DFT results

Zr4MnRh3 in P4/mmm by MACE-MPA-0 (machine-learned potential) => lowest q = 0 optical phonon frequency ν_opt (minus sign if imaginary) 50.11 1/cm
CoPd2 in Immm by PET-OMat-S (machine-learned potential) => lowest q = 0 optical phonon frequency ν_opt (minus sign if imaginary) 125.6 1/cm
Ca4Zn2Al in R-3m by PBEsol => lowest q = 0 optical phonon frequency ν_opt (minus sign if imaginary) 75.58 1/cm
Ti4C2AsP in P-6m2 by PBEsol => lowest q = 0 optical phonon frequency ν_opt (minus sign if imaginary) 134.6 1/cm
Sr3V2O8 in C2 by PET-OMat-S (machine-learned potential) => lowest q = 0 optical phonon frequency ν_opt (minus sign if imaginary) -74.09 1/cm
Hf8Sn in I4/mmm by PET-OMat-S (machine-learned potential) => lowest q = 0 optical phonon frequency ν_opt (minus sign if imaginary) 65.67 1/cm
TiTaAl4 in Cmcm by PBEsol => lowest q = 0 optical phonon frequency ν_opt (minus sign if imaginary) 119.7 1/cm
SrCo2N2 in I4/mcm by MACE-MPA-0 (machine-learned potential) => lowest q = 0 optical phonon frequency ν_opt (minus sign if imaginary) 53.65 1/cm